Simulation summary

am-SiO2 with 4.1 F per nm² of surface, etch step (*O)SiF3 + Cl2(g) → *OCl + SiClF3(g) (Cl2 breaking the last Si-O back bond; once the site has reacted with 2 HF), at a site where one Si atom starts bonded to F at 1.56, F at 1.57, F at 1.57, O at 1.60 Å, 1.45 nm² cell by rev-vdW-DF2//r²SCAN+rVV10 (remark: not checked against measurements; one patch of a glass that a learned potential made; one site of one small amorphous model; the surface is metastable, as it has a lower form) -> pre-reaction adsorption energy, negative for a bound state -0.17 eV, reaction energy from the separated reactants to the separated products 1.64 eV, reaction energy from the separated reactants to the separated products, at the best site found 1.27 eV, reaction energy from the separated reactants to the adsorbed products, before desorption 1.44 eV